Calculated properties

BaIrF6 (barium iridium fluoride) (R-3m), -0.75% biaxial strain in the (11-20) plane
functional: v2-sregTM
net magnetization: 0.12 μ_B/atom

ErFe2Si2 (erbium iron silicide) (I4/mmm), +2% biaxial strain in the (001) plane, other dimensions held
functional: GGA-PBEsol
net magnetization: 0.64 μ_B/atom